{"compound": "a-InGaZnO4 cooled at a rate of 3 × 10¹² K/s", "system": "Ga atom (bonded to 5 O; 2.52 Å from the defect) at interstitial H (charge +1; as a hydroxyl; nearest metals Ga at 2.5 Å, Zn at 2.7 Å, Zn at 2.7 Å, In at 2.8 Å and Zn at 2.8 Å)", "method": "LAK on r2SCAN geometries", "remark": "such values missed their lab check; a learned potential made the glass", "quadrupole coupling C_Q of ⁷¹Ga [MHz]": 26.4}